Computed values

Task: estimate the r2SCAN+rVV10, against HSE06's band edges result for interstitial H in SrCu2SiSe4 (space group I-42m).
Answer: donor level below the CBM 1.45 eV, defect acceptor level above the valence band edge 0.74 eV, deepest defect level measured from the nearest band edge 0.74 eV and formation energy of H_i⁺ at the VBM 1.06 eV

Q: What does DD-r2SCANH with spin-orbit coupling give for RbLuO2 (space group R-3m)?
A: The energy by which the lowest direct gap exceeds the band gap with the DD-r2SCANH functional is 0.22 eV.

Q: What does DFT-HSE06 give for CuCdAlS3 (space group Cm)?
A: The calculated minimum direct band gap is 1.93 eV and the calculated band gap including spin-orbit coupling is 1.93 eV.

Experiment gives ZnO2 (Pa-3) a density of 5.5 g/cm³.
Q: What does DFT-r2SCAN give for pyrite-type ZnO2?
A: The calculated density is 5.59 g cm⁻³ and the cohesive energy of the solid is 3.27 eV/atom.

Q: What does DFT-r2SCAN give for tetragonal CuRh2O4?
A: The calculated band gap Eg is 0.00 eV.

Task: estimate the r2SCANh result for Sr12PbBi5PtSc5O36 (space group P1).
Answer: cell volume per atom 13.6 Å³ per atom

Experiment gives BaAg2SiSe4 (tetragonal, I-42m) a density of 5.631 g/cm³ (calculated from X-ray cell).
Task: estimate the r2SCAN+rVV10 result for BaAg2SiSe4 (space group I222).
Answer: calculated density 5.61 g cm⁻³, energy relative to competing phases -13 meV/atom and cohesive energy of the solid 3.94 eV/atom

Task: estimate the DFT-r2SCAN result for Cs2MgAuAs (space group P63/mmc).
Answer: cell volume per atom 38.3 Å³ per atom

Q: What does r2SCAN+rVV10 give for the (101) surface of KLi3In4Te8 (space group P-4) (another cut)?
A: The surface formation energy is 0.36 J/m^2.

Task: estimate the DFT-PBEsol result for Zr5Ge3O(10-11) surface (space group P63/mcm).
Answer: surface formation energy 1.94 J/m^2

Task: estimate the r2SCAN+U result for Tl2Cr3O12(100) surface (space group Pbcn) (on: cation).
Answer: E_ads (H2O, metal/metalloid ion site) -1.14 eV, E_ads (NH3, metal/metalloid ion site) -1.63 eV and relative energy of adsorption ΔEad(H2O) − ΔEad(NH3) at a surface metal or metalloid ion 0.48 eV

Task: estimate the the study of doping limits (r2SCAN, against HSE06's band edges) result for LaTe2 (space group C2/m).
Answer: EC − EF at the n-type doping limit 0.26 eV

Task: estimate the DFT-r2SCAN result for SiN2 (space group Pa-3).
Answer: cell volume per atom 7.3 Å³ per atom

In the lab, SiC (phase not stated) shows a formation enthalpy of -15 kcal/mol (298 K).
Task: estimate the DFT-r2SCAN result for SiC (space group Cmc21).
Answer: ΔEf -0.26 eV/atom

Q: What does DFT-r2SCAN give for MgSc5Nb6O24 (space group P1)?
A: The ΔEf is -3.23 eV/atom.

Task: estimate the DFT-r2SCAN result for Pd5Pb3 (space group P2/c).
Answer: bulk elastic modulus 114 GPa

Task: estimate the RPBE result for MgZn2O3(010) surface (space group Cc).
Answer: RPBE adsorption energy of H 0.22 eV

Q: What does DFT-r2SCAN give for interstitial He in Hf2AuC (space group Cmcm)?
A: The He binding energy (one added atom) is -2.24 eV, the ΔV_rel(He_i) is 5.8 Å^3 and the net spin moment change of the simulation cell after inserting one helium atom is 0.00 Bohr magnetons.

Task: estimate the r2SCAN+rVV10 result for BiSc2SbO8 (space group P2).
Answer: bulk elastic modulus 169 GPa

Q: What does vdW-DF-cx give for K2Sr8Te9 (space group P2/m)?
A: The calculated minimum direct band gap is 1.24 eV.

Q: What does DFT-PBEsol give for ScMo3(001) surface (space group P4/nmm)?
A: The surface formation energy is 0.87 J/m^2.

Q: What does DFT-r2SCAN give for Sc2InS4 (space group Fd-3m)?
A: The calculated band gap Eg is 0.00 eV.

Q: What does r2SCAN+rVV10 give for the (111) surface of LaYO2(CN2) (space group P21/m)?
A: The ionisation energy I at the semilocal level is 5.51 eV and the CBM depth below vacuum (semi-local functional) is 1.51 eV.

Q: What does DFT-r2SCAN give for Mn3N4(201) surface (space group Pnma)?
A: The surface formation energy is 1.85 J/m^2.